DFT results

[transition-state theory on optB88-vdW//r²SCAN+rVV10] clean W(110) surface, reaction [C4H9S]* + Hf(NMe2)4 → NMe2* + [C4H9S]Hf(NMe2)3 (Hf(NMe2)4 = tetrakis(dimethylamido)hafnium) at a full inhibitor layer of butanethiol (bound by BuSH → C4H9S* + ½ H2; 6.1 per nm²), 1.48 nm² surface unit cell, gas-phase pressure of 10 Pa (remark: not checked against measurements; an inhibitor lifts off the surface, over an unknown barrier; from a constrained structure, not a true saddle; with estimated vibrations): log10 of the surface reaction rate constant relative to the adsorbed state, k in s⁻¹, T = 250 °C = -68.1
[transition-state theory on optB88-vdW//r²SCAN+rVV10] clean TiN(100) surface, reaction [C7H8N]* + MoO2Cl2 → Cl* + [C7H8N]MoO2Cl at a full inhibitor layer of p-toluidine (bound by toluidine → C7H8N* + ½ H2; 5.6 per nm²), 1.78 nm² surface unit cell, gas-phase pressure of 10 Pa (remark: not checked against measurements; from a constrained structure, not a true saddle; other bonds change too; the top may be a constrained point on the way into the layer; with estimated vibrations): log10 of the surface reaction rate constant relative to the adsorbed state, k in s⁻¹, T = 400 °C = -28.7